compound  symmetry  functional  mixing energy relative to VB and TiB in the Cmcm structure [meV per atom]
Ti3VB4  Cm  RPA@r²SCAN  -2.562